Simulation summary

We ran r2SCAN+rVV10 on a 4-atom Nb cluster on bare Si(100), with buckled dimers (p(2×2)) (lowest heaped or upright form) (remark: may include a change of the surface itself; an atom lies within the surface) and found that its shortest Nb-Nb distance within the cluster is 2.45 Å, its shortest distance to a surface Si atom is 2.52 Å, its net Bader charge on the cluster is 2.70 e, its net Hirshfeld spin moment on the cluster is 0.3 μB and its adhesion energy against the free cluster frozen in this shape (positive if bound) is 15.21 eV. We ran r2SCAN+rVV10 on Nb_3/α-cristobalite SiO2(101), F coverage 4.9 per nm² (lowest-energy non-flat-lying structure) and found that its shortest Nb-Nb distance within the cluster is 2.26 Å, its shortest distance to a surface F atom is 2.48 Å, its net Bader charge on the cluster is 0.23 e, its net Hirshfeld spin moment on the cluster is 1.0 μB and its adhesion energy against the free cluster frozen in this shape (positive if bound) is 0.61 eV. We ran r2SCAN+rVV10 on an adsorbed Nb 3-mer on clean rutile-type TiO2(110) (most stable of the structures adsorbed flat) (remark: depends on the slab's thickness) and found that its shortest Nb-Nb distance within the cluster is 2.61 Å, its shortest distance to a surface O atom is 2.01 Å, its net Bader charge on the cluster is 2.89 e, its net Hirshfeld spin moment on the cluster is 0.7 μB and its adhesion energy against the free cluster frozen in this shape (positive if bound) is 10.98 eV.